DFT results

r²SCAN+D3(BJ) predicts that GeNO₂ (Pm) has a lattice constant a of 4.933 Å, a unit-cell parameter b of 2.974 Å and a cell parameter along the c axis of 8.122 Å.
r2SCAN gives Ba₃CaGa₃ (P6₃/mmc) a lattice constant a of 5.784 Å and a cell parameter along the c axis of 16.36 Å.
LDA gives Al₂CuNi₂Ti (Amm2) a density of states within about 0.4 eV of the Fermi energy of 0.714 states/eV per atom.
MGGAC gives Zr substituting for V in VW (Pm-3m) (1 in 16) a density of states within about 0.4 eV of the Fermi energy of 0.917 states/eV per atom.
PBEsol predicts that V_Se⁰ in clausthalite (PbSe) (cell size N_atoms = 32) (remark: doubtful: the moment doesn't fit the electron count, so bands are partly filled on this k-mesh) has a calculated HOMO-LUMO gap of 0.000 eV.
r²SCAN+SOC predicts that a (001)-oriented surface of C₅TaTi₄ (I4/m) (t_film = 4.3 Å) has a density of states within about 0.2 eV of the Fermi energy of 0.316 states/eV per atom.
r²SCAN+rVV10+SOC predicts that a neutral Ag-on-Si antisite in SrAgSi (P63/mmc) (24-atom cell, from the pure elements) (remark: doubtful: it includes the strain energy of another functional's geometry) has a formation enthalpy of 0.34 eV.
SevenNet-0 (machine-learned potential) gives Bi_Hf (site 3 of 3) in Hf₅N₆Ti (P6̄m2) (on 1 of 20 sublattice sites) a substitution energy E_sub of 7.05 eV.